Relaxed structures from a DFT study of NiCp2 adsorbed on Ni/Si-terminated NiSi(111) precovered with 3.9 I per nm²

They can include metastable forms and reference structures, such as a clean host or a free molecule. Learned potentials proposed many of the starting structures, and made any amorphous part.

A slab (C10H10I6Ni57Si64), relaxed in rev-vdW-DF2 with the first 68 atoms held:
147
Lattice="12.7812 0 0 -2.3901 12.0786 0 0 0 27.5" pbc="T T F"
Si 12.391 1.375 6
Si 5.402 4.395 6
Si 11.195 7.415 6
Si 4.207 10.434 6
Ni 7.761 0.351 6.214
Ni 0.773 3.371 6.214
Ni 6.566 6.391 6.214
Ni -0.422 9.41 6.214
Si 2.795 2.331 6.349
Si 8.588 5.351 6.349
Si 1.6 8.37 6.349
Si 7.393 11.39 6.349
Si 8.068 2.721 6.425
Si 1.08 5.741 6.425
Si 6.873 8.76 6.425
Si -0.115 11.78 6.425
Ni 10.09 1.681 6.56
Ni 3.102 4.701 6.56
Ni 8.895 7.721 6.56
Ni 1.907 10.74 6.56
Si 5.46 0.657 6.774
Si 11.253 3.677 6.774
Si 4.265 6.697 6.774
Si 10.058 9.716 6.774
Ni 4.741 2.824 7.511
Ni 10.534 5.844 7.511
Ni 3.546 8.863 7.511
Ni 9.339 11.883 7.511
Ni 1.213 1.257 7.78
Ni 7.007 4.277 7.78
Ni 0.018 7.296 7.78
Ni 5.811 10.316 7.78
Si 7.483 0.404 8.517
Si 0.494 3.424 8.517
Si 6.288 6.443 8.517
Si -0.701 9.463 8.517
Ni 8.646 2.4 8.731
Ni 1.658 5.42 8.731
Ni 7.451 8.439 8.731
Ni 0.463 11.459 8.731
Si 10.668 1.36 8.866
Si 3.16 1.75 8.942
Si 3.68 4.379 8.866
Si 8.953 4.77 8.942
Si 9.473 7.399 8.866
Si 1.965 7.789 8.942
Si 2.485 10.419 8.866
Si 7.758 10.809 8.942
Ni 5.182 0.71 9.077
Ni 10.975 3.73 9.077
Ni 3.987 6.749 9.077
Ni 9.78 9.769 9.077
Si 6.345 2.706 9.291
Si -0.643 5.725 9.291
Si 5.15 8.745 9.291
Si -1.838 11.765 9.291
Ni -0.167 1.853 10.028
Ni 5.627 4.873 10.028
Ni -1.362 7.892 10.028
Ni 4.432 10.912 10.028
Ni 9.087 0.286 10.296
Ni 2.099 3.305 10.296
Ni 7.892 6.325 10.296
Ni 0.903 9.345 10.296
Si 8.368 2.453 11.033
Si 1.38 5.472 11.033
Si 7.173 8.492 11.033
Si 0.185 11.512 11.033
Ni 3.758 1.444 11.227
Ni 9.532 4.461 11.209
Ni 2.535 7.482 11.248
Ni 8.344 10.506 11.27
Si 5.775 0.371 11.435
Si 11.025 0.799 11.419
Si 11.547 3.4 11.425
Si 4.061 3.796 11.379
Si 4.566 6.447 11.366
Si 9.833 6.825 11.446
Si 10.375 9.445 11.418
Ni -0.945 5.742 11.548
Si 2.866 9.829 11.486
Ni 6.089 2.753 11.607
Ni 4.893 8.784 11.591
Ni -2.103 11.811 11.607
Si 1.458 1.721 11.792
Si 7.257 4.747 11.782
Si 0.235 7.767 11.826
Si 6.031 10.802 11.753
Ni 7.684 0.929 12.63
Ni 6.468 6.956 12.624
Ni -0.472 9.967 12.636
Ni 0.633 3.929 12.729
Ni 2.926 5.306 12.743
Ni 8.727 8.37 12.811
Ni 1.777 11.403 12.841
Ni 9.939 2.356 12.857
Ni 11.475 0.397 13.605
Si 3.399 1.368 13.578
Ni 4.464 3.431 13.569
Si 9.233 4.445 13.575
Si 2.335 7.4 13.625
Si 7.948 10.401 13.633
Ni 10.353 6.509 13.658
Ni 3.479 9.453 13.741
Si 4.827 5.777 13.837
Si -0.357 5.586 13.893
Ni 5.649 10.746 13.914
Ni 1.064 1.585 13.999
Si 6.266 2.209 14.015
Si 11.848 2.697 14.041
Ni 6.807 4.612 13.958
Si 10.661 8.835 13.983
Si -1.864 11.286 14.031
Ni -0.057 7.78 14.076
Si 3.685 11.851 14.076
Si 8.117 6.623 14.247
Si 5.595 8.479 14.168
Si 1.277 9.649 14.181
Si 9.315 0.581 14.251
Si 2.318 3.611 14.276
C 7.602 7.165 16.034
C 6.283 7.989 16.003
I 1.29 0.431 16.339
I 6.803 3.549 16.335
I 11.504 3.951 16.343
H 5.43 7.44 16.436
H 7.48 6.219 16.582
I 0.556 8.896 16.563
I 2.578 4.407 16.657
C 8.588 8.085 16.709
C 6.642 9.24 16.747
I 9.293 0.799 16.755
H 9.649 7.837 16.785
C 8.067 9.414 16.776
H 5.931 10.06 16.861
H 8.624 10.343 16.896
Ni 7.539 8.485 18.377
H 6.539 6.078 19.548
C 6.932 7.062 19.791
H 5.102 8.361 19.808
H 9.148 6.715 19.92
C 6.179 8.265 19.926
C 8.308 7.403 19.986
C 8.392 8.796 20.323
C 7.082 9.332 20.276
H 9.305 9.346 20.534
H 6.802 10.368 20.45

A slab (C10H10I6Ni57Si64), relaxed in rev-vdW-DF2 with the first 68 atoms held:
147
Lattice="12.7812 0 0 -2.3901 12.0786 0 0 0 27.5" pbc="T T F"
Si 12.391 1.375 6
Si 5.402 4.395 6
Si 11.195 7.415 6
Si 4.207 10.434 6
Ni 7.761 0.351 6.214
Ni 0.773 3.371 6.214
Ni 6.566 6.391 6.214
Ni -0.422 9.41 6.214
Si 2.795 2.331 6.349
Si 8.588 5.351 6.349
Si 1.6 8.37 6.349
Si 7.393 11.39 6.349
Si 8.068 2.721 6.425
Si 1.08 5.741 6.425
Si 6.873 8.76 6.425
Si -0.115 11.78 6.425
Ni 10.09 1.681 6.56
Ni 3.102 4.701 6.56
Ni 8.895 7.721 6.56
Ni 1.907 10.74 6.56
Si 5.46 0.657 6.774
Si 11.253 3.677 6.774
Si 4.265 6.697 6.774
Si 10.058 9.716 6.774
Ni 4.741 2.824 7.511
Ni 10.534 5.844 7.511
Ni 3.546 8.863 7.511
Ni 9.339 11.883 7.511
Ni 1.213 1.257 7.78
Ni 7.007 4.277 7.78
Ni 0.018 7.296 7.78
Ni 5.811 10.316 7.78
Si 7.483 0.404 8.517
Si 0.494 3.424 8.517
Si 6.288 6.443 8.517
Si -0.701 9.463 8.517
Ni 8.646 2.4 8.731
Ni 1.658 5.42 8.731
Ni 7.451 8.439 8.731
Ni 0.463 11.459 8.731
Si 10.668 1.36 8.866
Si 3.16 1.75 8.942
Si 3.68 4.379 8.866
Si 8.953 4.77 8.942
Si 9.473 7.399 8.866
Si 1.965 7.789 8.942
Si 2.485 10.419 8.866
Si 7.758 10.809 8.942
Ni 5.182 0.71 9.077
Ni 10.975 3.73 9.077
Ni 3.987 6.749 9.077
Ni 9.78 9.769 9.077
Si 6.345 2.706 9.291
Si -0.643 5.725 9.291
Si 5.15 8.745 9.291
Si -1.838 11.765 9.291
Ni -0.167 1.853 10.028
Ni 5.627 4.873 10.028
Ni -1.362 7.892 10.028
Ni 4.432 10.912 10.028
Ni 9.087 0.286 10.296
Ni 2.099 3.305 10.296
Ni 7.892 6.325 10.296
Ni 0.903 9.345 10.296
Si 8.368 2.453 11.033
Si 1.38 5.472 11.033
Si 7.173 8.492 11.033
Si 0.185 11.512 11.033
Ni 3.739 1.439 11.207
Ni 8.352 10.513 11.238
Ni 9.5 4.474 11.276
Ni 2.544 7.482 11.268
Si 5.739 0.37 11.419
Si 11.034 0.795 11.423
Si 11.534 3.404 11.396
Si 4.579 6.436 11.36
Si 9.826 6.836 11.448
Si 10.378 9.455 11.405
Si 4.041 3.798 11.472
Si 2.857 9.84 11.472
Ni 6.028 2.734 11.56
Ni -0.946 5.753 11.561
Ni 4.893 8.784 11.594
Ni -2.093 11.825 11.619
Si 6.061 10.78 11.74
Si 1.47 1.724 11.79
Si 7.206 4.756 11.811
Si 0.223 7.763 11.808
Ni 0.693 3.91 12.567
Ni 6.486 6.973 12.629
Ni -0.477 9.962 12.625
Ni 7.628 0.906 12.657
Ni 9.927 2.358 12.804
Ni 2.951 5.336 12.797
Ni 8.733 8.403 12.796
Ni 1.778 11.411 12.878
Ni 11.469 0.452 13.624
Si 3.466 1.424 13.577
Si 2.237 7.371 13.624
Si 7.962 10.444 13.602
Si 9.181 4.43 13.67
Ni 10.308 6.486 13.664
Ni 3.422 9.424 13.694
Si 6.622 2.522 13.817
Ni 4.529 3.502 13.753
Si -0.527 5.372 13.947
Si 4.811 5.983 13.907
Ni 5.634 10.728 13.893
Ni 1.04 1.632 13.978
Si 11.845 2.848 13.966
Ni 6.853 4.766 14.033
Ni -0.108 7.656 14.033
Si 10.668 8.811 13.961
Si -1.913 11.257 14.012
Si 9.291 0.608 14.241
Si 5.464 8.438 14.216
Si 1.22 9.599 14.175
Si 3.635 11.761 14.162
Si 2.261 3.646 14.256
Si 8.116 6.755 14.304
C 6.315 8.225 16.029
C 7.652 7.426 16.076
I 1.31 0.375 16.257
I 5.448 4.575 16.258
I 0.491 8.836 16.54
I 5.579 0.237 16.619
I 9.381 1.38 16.646
I 1.596 4.448 16.591
H 5.509 7.717 16.586
C 6.683 9.56 16.612
C 8.108 9.743 16.593
H 8.659 10.685 16.623
H 7.566 6.519 16.696
H 9.7 8.184 16.742
C 8.636 8.414 16.652
H 5.965 10.383 16.67
Ni 7.626 9.003 18.296
H 5.93 7.262 19.793
H 8.614 6.921 19.95
C 6.675 8.047 19.895
C 6.421 9.458 19.934
H 5.444 9.93 19.862
C 8.085 7.87 19.976
C 8.696 9.168 20.124
C 7.667 10.142 20.118
H 9.763 9.359 20.212
H 7.798 11.219 20.182

A slab (C10H10I6Ni57Si64), relaxed in rev-vdW-DF2 with the first 68 atoms held:
147
Lattice="12.7812 0 0 -2.3901 12.0786 0 0 0 27.5" pbc="T T F"
Si 12.391 1.375 6
Si 5.402 4.395 6
Si 11.195 7.415 6
Si 4.207 10.434 6
Ni 7.761 0.351 6.214
Ni 0.773 3.371 6.214
Ni 6.566 6.391 6.214
Ni -0.422 9.41 6.214
Si 2.795 2.331 6.349
Si 8.588 5.351 6.349
Si 1.6 8.37 6.349
Si 7.393 11.39 6.349
Si 8.068 2.721 6.425
Si 1.08 5.741 6.425
Si 6.873 8.76 6.425
Si -0.115 11.78 6.425
Ni 10.09 1.681 6.56
Ni 3.102 4.701 6.56
Ni 8.895 7.721 6.56
Ni 1.907 10.74 6.56
Si 5.46 0.657 6.774
Si 11.253 3.677 6.774
Si 4.265 6.697 6.774
Si 10.058 9.716 6.774
Ni 4.741 2.824 7.511
Ni 10.534 5.844 7.511
Ni 3.546 8.863 7.511
Ni 9.339 11.883 7.511
Ni 1.213 1.257 7.78
Ni 7.007 4.277 7.78
Ni 0.018 7.296 7.78
Ni 5.811 10.316 7.78
Si 7.483 0.404 8.517
Si 0.494 3.424 8.517
Si 6.288 6.443 8.517
Si -0.701 9.463 8.517
Ni 8.646 2.4 8.731
Ni 1.658 5.42 8.731
Ni 7.451 8.439 8.731
Ni 0.463 11.459 8.731
Si 10.668 1.36 8.866
Si 3.16 1.75 8.942
Si 3.68 4.379 8.866
Si 8.953 4.77 8.942
Si 9.473 7.399 8.866
Si 1.965 7.789 8.942
Si 2.485 10.419 8.866
Si 7.758 10.809 8.942
Ni 5.182 0.71 9.077
Ni 10.975 3.73 9.077
Ni 3.987 6.749 9.077
Ni 9.78 9.769 9.077
Si 6.345 2.706 9.291
Si -0.643 5.725 9.291
Si 5.15 8.745 9.291
Si -1.838 11.765 9.291
Ni -0.167 1.853 10.028
Ni 5.627 4.873 10.028
Ni -1.362 7.892 10.028
Ni 4.432 10.912 10.028
Ni 9.087 0.286 10.296
Ni 2.099 3.305 10.296
Ni 7.892 6.325 10.296
Ni 0.903 9.345 10.296
Si 8.368 2.453 11.033
Si 1.38 5.472 11.033
Si 7.173 8.492 11.033
Si 0.185 11.512 11.033
Ni 3.735 1.449 11.219
Ni 9.544 4.469 11.237
Ni 2.514 7.478 11.259
Ni 8.345 10.496 11.281
Si 5.744 0.374 11.389
Si 11.039 0.791 11.389
Si 11.573 3.405 11.416
Si 4.034 3.816 11.445
Si 4.535 6.408 11.43
Si 9.839 6.839 11.422
Si 10.382 9.451 11.393
Si 2.847 9.822 11.449
Ni -0.938 5.749 11.537
Ni 6.059 2.734 11.578
Ni 4.874 8.748 11.557
Ni -2.098 11.814 11.617
Si 7.258 4.718 11.716
Si 1.455 1.731 11.795
Si 0.225 7.771 11.845
Si 6.026 10.786 11.768
Ni 7.672 0.905 12.549
Ni 0.659 3.914 12.731
Ni 6.439 6.93 12.656
Ni -0.491 9.975 12.665
Ni 9.98 2.343 12.805
Ni 8.738 8.351 12.844
Ni 1.755 11.399 12.806
Ni 2.958 5.359 12.855
Ni 11.473 0.398 13.586
Si 3.427 1.379 13.587
Si 9.223 4.328 13.646
Ni 10.329 6.433 13.6
Ni 3.431 9.525 13.634
Si 7.954 10.395 13.625
Ni 4.514 3.443 13.652
Si 2.277 7.432 13.663
Si -0.36 5.569 13.835
Ni 6.869 4.503 13.855
Ni 1.06 1.586 13.992
Si 6.395 2.285 13.983
Si 5.507 8.593 13.979
Si 10.623 8.869 14.006
Ni 5.649 10.832 13.96
Si -1.872 11.301 14.022
Si 3.648 11.912 13.964
Si 9.331 0.625 14.137
Si 11.834 2.708 14.101
Si 4.9 5.722 14.07
Si 8.121 6.49 14.141
Ni -0.113 7.792 14.099
Si 2.342 3.61 14.304
Si 1.25 9.664 14.269
C 5.581 7.973 15.838
C 5.165 6.483 15.881
C 7.568 6.661 16.167
I 1.234 0.355 16.316
C 6.968 7.998 16.384
H 4.888 8.649 16.363
H 7.56 8.918 16.412
I 8.531 0.095 16.518
I 11.131 3.409 16.505
C 6.379 5.813 16.458
H 4.245 6.294 16.453
H 8.579 6.402 16.537
I -1.455 8.06 16.478
H 6.443 4.725 16.562
I 2.231 4.244 16.749
I 1.986 10.067 16.695
Ni 6.952 6.891 18.024
H 4.576 7.07 19.512
H 6.269 9.192 19.501
C 5.658 7.032 19.616
C 6.551 8.148 19.615
H 6.08 4.826 19.775
C 6.457 5.846 19.759
C 7.888 7.653 19.784
H 8.79 8.259 19.811
C 7.824 6.236 19.89
H 8.67 5.563 19.999

A slab (C10H10I6Ni57Si64), relaxed in rev-vdW-DF2 with the first 68 atoms held:
147
Lattice="12.7812 0 0 -2.3901 12.0786 0 0 0 27.5" pbc="T T F"
Si 12.391 1.375 6
Si 5.402 4.395 6
Si 11.195 7.415 6
Si 4.207 10.434 6
Ni 7.761 0.351 6.214
Ni 0.773 3.371 6.214
Ni 6.566 6.391 6.214
Ni -0.422 9.41 6.214
Si 2.795 2.331 6.349
Si 8.588 5.351 6.349
Si 1.6 8.37 6.349
Si 7.393 11.39 6.349
Si 8.068 2.721 6.425
Si 1.08 5.741 6.425
Si 6.873 8.76 6.425
Si -0.115 11.78 6.425
Ni 10.09 1.681 6.56
Ni 3.102 4.701 6.56
Ni 8.895 7.721 6.56
Ni 1.907 10.74 6.56
Si 5.46 0.657 6.774
Si 11.253 3.677 6.774
Si 4.265 6.697 6.774
Si 10.058 9.716 6.774
Ni 4.741 2.824 7.511
Ni 10.534 5.844 7.511
Ni 3.546 8.863 7.511
Ni 9.339 11.883 7.511
Ni 1.213 1.257 7.78
Ni 7.007 4.277 7.78
Ni 0.018 7.296 7.78
Ni 5.811 10.316 7.78
Si 7.483 0.404 8.517
Si 0.494 3.424 8.517
Si 6.288 6.443 8.517
Si -0.701 9.463 8.517
Ni 8.646 2.4 8.731
Ni 1.658 5.42 8.731
Ni 7.451 8.439 8.731
Ni 0.463 11.459 8.731
Si 10.668 1.36 8.866
Si 3.16 1.75 8.942
Si 3.68 4.379 8.866
Si 8.953 4.77 8.942
Si 9.473 7.399 8.866
Si 1.965 7.789 8.942
Si 2.485 10.419 8.866
Si 7.758 10.809 8.942
Ni 5.182 0.71 9.077
Ni 10.975 3.73 9.077
Ni 3.987 6.749 9.077
Ni 9.78 9.769 9.077
Si 6.345 2.706 9.291
Si -0.643 5.725 9.291
Si 5.15 8.745 9.291
Si -1.838 11.765 9.291
Ni -0.167 1.853 10.028
Ni 5.627 4.873 10.028
Ni -1.362 7.892 10.028
Ni 4.432 10.912 10.028
Ni 9.087 0.286 10.296
Ni 2.099 3.305 10.296
Ni 7.892 6.325 10.296
Ni 0.903 9.345 10.296
Si 8.368 2.453 11.033
Si 1.38 5.472 11.033
Si 7.173 8.492 11.033
Si 0.185 11.512 11.033
Ni 3.753 1.44 11.242
Ni 9.538 4.471 11.243
Ni 2.548 7.483 11.226
Ni 8.346 10.5 11.257
Si 5.765 0.365 11.44
Si 11.031 0.794 11.416
Si 11.562 3.414 11.418
Si 4.054 3.799 11.388
Si 4.556 6.431 11.376
Si 9.836 6.833 11.416
Si 10.385 9.453 11.416
Si 2.864 9.823 11.484
Ni 6.085 2.752 11.601
Ni -0.91 5.792 11.626
Ni 4.891 8.778 11.58
Ni -2.095 11.819 11.615
Si 6.035 10.797 11.75
Si 1.444 1.735 11.793
Si 7.244 4.749 11.786
Si 0.264 7.774 11.797
Ni 7.677 0.932 12.625
Ni 6.456 6.953 12.617
Ni 0.689 3.935 12.659
Ni -0.471 9.965 12.675
Ni 9.92 2.346 12.819
Ni 2.912 5.305 12.777
Ni 8.712 8.365 12.804
Ni 1.768 11.358 12.842
Ni 11.47 0.424 13.604
Si 3.407 1.337 13.594
Ni 4.47 3.424 13.567
Si 9.186 4.414 13.606
Ni 10.247 6.487 13.631
Si 2.374 7.424 13.597
Si 7.95 10.417 13.617
Ni 3.472 9.473 13.715
Si 4.816 5.793 13.858
Si 10.66 8.81 13.944
Ni 5.65 10.761 13.911
Ni 1.025 1.596 13.994
Si 6.27 2.205 14.01
Si 11.837 2.792 13.982
Ni 6.792 4.613 13.973
Si -0.719 5.248 14.027
Ni -0.106 7.638 14.002
Si -1.906 11.258 14.031
Si 5.543 8.477 14.144
Si 3.671 11.851 14.07
Si 9.308 0.594 14.246
Si 2.324 3.563 14.272
Si 8.053 6.643 14.268
Si 1.236 9.582 14.279
C 6.229 8.066 15.992
C 7.534 7.221 16.05
I 1.126 0.367 16.326
I 6.779 3.542 16.349
I -0.268 6.536 16.371
H 5.369 7.556 16.457
H 7.397 6.287 16.616
I 9.523 1.004 16.725
I 2.623 4.061 16.721
C 8.531 8.145 16.701
C 6.614 9.349 16.671
C 8.043 9.488 16.701
H 5.921 10.19 16.743
H 9.586 7.875 16.801
I 1.694 9.968 16.752
H 8.62 10.409 16.785
Ni 7.485 8.66 18.343
H 5.317 7.4 19.679
H 7.763 6.237 19.796
C 7.546 7.296 19.913
C 6.264 7.904 19.853
C 6.446 9.32 20.04
H 5.656 10.066 20.026
H 9.59 8.186 20.243
C 8.517 8.333 20.155
C 7.83 9.571 20.272
H 8.284 10.544 20.441

A slab (C10H10I6Ni57Si64, net moment 1.5 μB), relaxed in rev-vdW-DF2 with the first 68 atoms held:
147
Lattice="12.7812 0 0 -2.3901 12.0786 0 0 0 27.5" pbc="T T F"
Si 12.391 1.375 6
Si 5.402 4.395 6
Si 11.195 7.415 6
Si 4.207 10.434 6
Ni 7.761 0.351 6.214
Ni 0.773 3.371 6.214
Ni 6.566 6.391 6.214
Ni -0.422 9.41 6.214
Si 2.795 2.331 6.349
Si 8.588 5.351 6.349
Si 1.6 8.37 6.349
Si 7.393 11.39 6.349
Si 8.068 2.721 6.425
Si 1.08 5.741 6.425
Si 6.873 8.76 6.425
Si -0.115 11.78 6.425
Ni 10.09 1.681 6.56
Ni 3.102 4.701 6.56
Ni 8.895 7.721 6.56
Ni 1.907 10.74 6.56
Si 5.46 0.657 6.774
Si 11.253 3.677 6.774
Si 4.265 6.697 6.774
Si 10.058 9.716 6.774
Ni 4.741 2.824 7.511
Ni 10.534 5.844 7.511
Ni 3.546 8.863 7.511
Ni 9.339 11.883 7.511
Ni 1.213 1.257 7.78
Ni 7.007 4.277 7.78
Ni 0.018 7.296 7.78
Ni 5.811 10.316 7.78
Si 7.483 0.404 8.517
Si 0.494 3.424 8.517
Si 6.288 6.443 8.517
Si -0.701 9.463 8.517
Ni 8.646 2.4 8.731
Ni 1.658 5.42 8.731
Ni 7.451 8.439 8.731
Ni 0.463 11.459 8.731
Si 10.668 1.36 8.866
Si 3.16 1.75 8.942
Si 3.68 4.379 8.866
Si 8.953 4.77 8.942
Si 9.473 7.399 8.866
Si 1.965 7.789 8.942
Si 2.485 10.419 8.866
Si 7.758 10.809 8.942
Ni 5.182 0.71 9.077
Ni 10.975 3.73 9.077
Ni 3.987 6.749 9.077
Ni 9.78 9.769 9.077
Si 6.345 2.706 9.291
Si -0.643 5.725 9.291
Si 5.15 8.745 9.291
Si -1.838 11.765 9.291
Ni -0.167 1.853 10.028
Ni 5.627 4.873 10.028
Ni -1.362 7.892 10.028
Ni 4.432 10.912 10.028
Ni 9.087 0.286 10.296
Ni 2.099 3.305 10.296
Ni 7.892 6.325 10.296
Ni 0.903 9.345 10.296
Si 8.368 2.453 11.033
Si 1.38 5.472 11.033
Si 7.173 8.492 11.033
Si 0.185 11.512 11.033
Ni 3.726 1.434 11.232
Ni 2.557 7.486 11.24
Ni 8.336 10.499 11.228
Ni 9.525 4.469 11.257
Si 5.767 0.39 11.4
Si 11.03 0.787 11.433
Si 11.551 3.405 11.401
Si 4.574 6.413 11.444
Si 9.836 6.826 11.426
Si 10.348 9.426 11.418
Si 2.853 9.846 11.416
Si 4.035 3.815 11.471
Ni 6.051 2.751 11.587
Ni -0.906 5.774 11.606
Ni 4.881 8.799 11.622
Ni -2.137 11.782 11.56
Si 1.425 1.718 11.806
Si 7.219 4.752 11.768
Si 0.26 7.762 11.789
Si 6.054 10.781 11.787
Ni 7.698 0.897 12.599
Ni 0.691 3.922 12.611
Ni 6.492 6.957 12.645
Ni -0.495 9.955 12.588
Ni 9.932 2.327 12.786
Ni 8.738 8.371 12.842
Ni 1.766 11.393 12.788
Ni 2.941 5.381 12.86
Ni 11.515 0.447 13.65
Si 3.429 1.348 13.603
Si 9.158 4.35 13.636
Ni 10.292 6.463 13.613
Si 2.225 7.456 13.596
Ni 3.282 9.528 13.637
Si 8.062 10.456 13.602
Ni 4.533 3.462 13.708
Si 6.498 2.37 13.949
Si -1.723 11.409 13.948
Ni 1.068 1.613 14.024
Si 11.842 2.774 13.97
Ni 6.831 4.638 13.954
Si -0.694 5.222 14.013
Ni -0.158 7.68 13.992
Si 5.085 8.271 14.034
Si 10.657 8.881 13.994
Ni 5.647 10.697 13.986
Si 3.674 11.915 13.976
Si 4.882 5.821 14.06
Si 2.347 3.569 14.168
Si 9.317 0.602 14.256
Si 8.129 6.571 14.25
Si 1.094 9.69 14.26
I 0.133 6.44 16.28
I 5.727 9.581 16.333
I 1.532 2.705 16.518
H 4.771 2.487 16.612
I 9.198 1.353 16.669
I 0.877 10.473 16.657
I 8.45 6.801 16.757
H 7.03 3.931 16.939
H 3.148 5.539 16.953
H 5.473 6.782 17.535
C 5.299 2.639 17.551
C 6.493 3.403 17.724
C 3.566 5.673 17.948
C 4.792 6.338 18.256
C 4.892 2.166 18.829
Ni 4.941 4.306 18.851
H 4.004 1.573 19.035
C 6.845 3.376 19.11
C 3.015 5.183 19.165
H 2.096 4.611 19.265
H 7.7 3.876 19.557
C 4.988 6.282 19.67
C 5.85 2.622 19.796
C 3.898 5.556 20.232
H 5.84 6.686 20.21
H 5.814 2.433 20.866
H 3.761 5.318 21.283
